{"formula": "orthorhombic Ga5PAs2Sb2", "sg": "Imm2, No. 44", "xc": "PET-OMat-S (machine-learned potential)", "incompressibility [GPa]": 55}
{"formula": "ZnHgSi2O6", "sg": "R3", "xc": "DFT (PBEsol)", "incompressibility [GPa]": 236}
{"formula": "tetragonal Sc6Co3IrSn2", "sg": "I4mm, No. 107", "xc": "SevenNet-0 (machine-learned potential)", "incompressibility [GPa]": 106}
{"formula": "LiScSSe", "sg": "P3m1", "xc": "DFT (PBEsol)", "incompressibility [GPa]": 51}
{"formula": "tetragonal NaHgBiS4", "sg": "I-4, No. 82", "xc": "DFT (PBEsol)", "incompressibility [GPa]": 13}
{"formula": "orthorhombic HfSi2C3", "sg": "Pmm2, No. 25", "xc": "DFT (PBEsol)", "incompressibility [GPa]": 188}
{"formula": "monoclinic Pb2Cd2S3Te", "sg": "Cm, No. 8", "xc": "PET-MAD-S 1.6 (machine-learned potential)", "incompressibility [GPa]": 43}
{"formula": "orthorhombic CdY3N", "sg": "Pmmm, No. 47", "xc": "DFT (PBEsol)", "incompressibility [GPa]": 71}